First-principles data

At the vdW-DF2 level, EtSH adsorbed on bare Ta(110) (coverage 0.81 per nm², reacted: split into C2H5S (on Ta) and H (on Ta), 1 S-H bond opened) (remark: the same calculation in r2SCAN+rVV10 missed its lab check; other products may be lower) shows an adsorption energy with surface reaction, referenced to the gas-phase molecule (exothermic negative) of -3.29 eV.
According to RPBE//rev-vdW-DF2, the reaction CH2NH2* → CH2* + NH2* on Si-terminated ZrSi2(021) (axes c < a < b) (remark: not checked against measurements) has a reaction energy with each species adsorbed separately of -0.77 eV.
At the ωB97M-V/SMD//B3LYP-D4 level, the intermediate in the aqueous oxidation of the Si-Si bond of SiH2(OH)-SiH(SiH3)2 (a cluster model of silicon) by HO2⁻ (3 further explicit waters, etchant at 1 mol/L, multistep oxidation; at this point: adduct) shows a bond order (Wiberg) of the Si–Si linkage to the departing fragment of 0.85, a partial charge on the central Si from IAO population analysis of 0.97 e and an IAO charge on the leaving Si of -0.07 e.
According to ωB97M-V/SMD//B3LYP-D4 with 12 explicit outer waters and a learned potential's vibrations, the aqueous conversion of [In(C3H3NS)(H2O)5]³⁺ (octahedral, singlet, ligand bound by 1 ring N) to [In(C3H3NS)(H2O)6]³⁺ (pentagonal bipyramidal, singlet, ligand bound by 1 ring N) (balanced by liquid water; ligand, in any protonation state: thiazole) (remark: not checked against measurements; unsure by about 10 kJ/mol) has a Gibbs energy change under standard-state conditions at 25 °C of 25.0 kJ/mol.
At the r²SCAN on r²SCAN+rVV10 geometries level, intact adsorbed Si2Cl6 on am-SiO2 with a surface OH concentration of 4.1 per nm² (at a coverage of 0.69/nm²) (remark: one small patch, and a learned potential made the glass; the surface is metastable, as it has a lower form) shows a vacuum level with the adsorbate relative to that of the adsorbate-free surface of -0.04 eV.
At the r²SCAN level, rock salt GaN with Zn on 4.17% of the cation sites and Hf on 4.17% of the cation sites (stress-free, one quasi-random Ga44Zn2Hf2N48 cell) (remark: the same calculation in r2SCAN+rVV10 missed its lab check) shows a relative energy with respect to the wurtzite phase of 852.4 meV per formula unit.
According to r²SCAN with semicore states, an O atom (bonded to 3 Ga at 1.83 to 1.93 Å) in amorphous ternary oxide containing indium and gallium in a mole ratio of 1 to 5 (pristine structure from quench run 2) (remark: such values missed their lab check; a learned potential made the glass) has an electric quadrupole coupling constant C_Q of the O-17 nucleus of 5.14 MHz.
At the r²SCAN+rVV10//rev-vdW-DF2 level, γ-copper monobromide (remark: not checked against measurements) shows a Gibbs formation energy at 200 °C under 1 bar Br2, from solid Cu, harmonic phonons of -0.302 eV atom⁻¹, a Gibbs formation energy at 300 °C under 1 bar Br2, from solid Cu, harmonic phonons of -0.272 eV atom⁻¹ and a Gibbs formation energy at 400 °C under 1 bar Br2, from solid Cu, harmonic phonons of -0.243 eV atom⁻¹.
According to r²SCAN, a single interstitial Ni atom in a-CaMgSi2O6 (charge +1 e, most stable site in each amorphous cell, cell-averaged) (remark: a learned potential made the glass) has an electrons lost by Ni according to Bader charge analysis of 0.72 e and a N↑ − N↓ of 1 μB.
At the DD-RSH-CAM level, Ca_Dy in C-type dysprosium sesquioxide (Wyckoff 8a site, 6-fold coordinated by O, mean neighbour distance 2.28 Å) (remark: a lower state may be missing; this method missed its lab check on levels) shows a zero-phonon line for electron capture in charge state 0 of 5.00 eV, a dFC (electron capture, initial charge state 0) of 1.36 eV, an average phonon energy ⟨ħω⟩ for electron trapping at a defect of charge 0 of 45 meV, a lower bound on the electron–phonon coupling strength (Huang–Rhys S) for electron capture at defect charge 0 of 29.9, a classical energy barrier to non-radiative electron capture by the defect in charge state 0 of 2.45 eV and a vertical emission energy for radiative electron capture by the 0 state of 3.65 eV.
At the RPBE level, Mn on Ni's site next to a vacancy of Ni in MnP-type NiSi (space group Pnma) (in the lowest form on its migration path) (remark: not checked against measurements) shows a m_loc (solute) of 1.1 μB and a total magnetization change on defect formation of 1.1 μB.
At the r²SCAN level, C at the coincidence interface of Mo(110) with N-terminated wurtzite AlN(000-1) (one solute atom per 0.84 nm², matched at 6:5 surface cells, rotated by 19.5°, AlN strained by 1.4% and -0.6%) (remark: this method missed its lab check; an idealized interface, with no sites tried inside the AlN; includes a transfer of charge that parted faces wouldn't have) shows a solute-induced change in the work of separation per solute atom in the Rice-Wang model, solute on the AlN side after fracture (negative = embrittling) of -1.44 eV and a segregation-induced change in W_sep per unit area (solute staying on the AlN fracture surface) of -0.27 J m-2.
According to CCSD(T)//ωB97X-D3(BJ), the gas-phase DEA reaction SrBr2 + e⁻ → SrBr⁻ + Br (remark: not checked against measurements) has a thermodynamic threshold energy at 0 K of 2.99 eV.
At the LAK on r²SCAN geometries level, a Ga atom (bonded to 4 O; 3.87 Å from the defect) at interstitial H (charge -1; as H on metal; nearest metals In at 1.8 Å, In at 2.2 Å, Ga at 2.9 Å, In at 3.0 Å and Zn at 3.7 Å) in amorphous In-Ga-Zn oxide (In:Ga:Zn = 3:1:1) (remark: such values missed their lab check; a learned potential made the glass; usually not the lowest form at this charge; includes a lasting rearrangement of the glass) shows a ⁷¹Ga C_Q of -18.0 MHz.
At the transition-state theory on RPBE with r²SCAN+rVV10's prefactor level, a single W adatom on one layer of pseudomorphic Mo on Ru(0001) (remark: not checked against measurements; the added element's arrangement is assumed) shows a Γ_hop per path in the easiest direction at 25 °C of 2.1e+07 s⁻¹, a Γ_hop per path in the easiest direction at 100 °C of 2.2e+08 s⁻¹, a Γ_hop per path in the easiest direction at 250 °C of 3e+09 s⁻¹ and a Γ_hop per path in the easiest direction at 400 °C of 1.3e+10 s⁻¹.
At the PBEsol on HSE06 geometries level, the Cl_C–H_i center in 4H-carborundum (4H polytype, charge -1, spin 1/2, on the hexagonal site of C, about C1 symmetry, nucleus: Si with 3 C at 1.83 to 1.84 Å, 1 Cl at 2.47 Å and 2 Si at 2.64 Å, with the most spin) (remark: the isotropic part lacks core polarization) shows a ²⁹Si Fermi contact term of -73.5 MHz and a b(²⁹Si) (A∥ = a + 2b) of -34.0 MHz.